{"compound": "sample of GaN with 10^17.9 Mg and 10^18.5 O dopant atoms per cubic centimeter that was grown at 1000 °C (anion share 1, hydrogen pressure 10^0 bar) before annealing at 850 °C", "method": "VASP (PBEsol with hybrid band edges)", "remark": "hydrogen from H2 or its compound with the anion, whichever gives it the lower chemical potential", "acceptor ionisation energy [eV]": 0.529}
{"compound": "Cu₂O doped to 10^18 cm⁻³ with lithium, grown at 1010 °C in 10^−1 bar of hydrogen with the anion chemical potential a fraction 1 of the way from the anion-poor to the anion-rich limit, and subsequently annealed at 400 °C", "method": "Our DFT code (r²SCAN)", "remark": "hydrogen from H2 or its compound with the anion, whichever gives it the lower chemical potential", "acceptor ionisation energy [eV]": 0.145, "log₁₀(compensating charge density/cm⁻³)": 16.87}
{"compound": "4H-SiC, doped with 10^19.95 cm⁻³ Al, grown at 2200 °C with anion share 1 and 10^−1 bar of hydrogen", "method": "HSE06 with charged-cell correction", "remark": "hydrogen from H2 or its compound with the anion, whichever gives it the lower chemical potential", "acceptor ionisation energy [eV]": 0.213}
{"compound": "GeO₂ doped to 10^15 cm⁻³ with indium, grown at 1000 °C in 10^0 bar of hydrogen with the anion chemical potential a fraction 1 of the way from the anion-poor to the anion-rich limit, and subsequently annealed at 1000 °C", "method": "VASP (PBEsol with hybrid band edges)", "remark": "hydrogen from H2 or its compound with the anion, whichever gives it the lower chemical potential", "acceptor ionisation energy [eV]": 0.112}
{"compound": "InP–AlP alloy (15% AlP) doped with Mg to 10^18.3 cm⁻³, grown at 720 °C, anion share 0.75 and a hydrogen partial pressure of 10^−1 bar, with a post-growth anneal at 550 °C", "method": "HSE (33% exact exchange) defect calculations", "acceptor ionisation energy [eV]": 0.0534}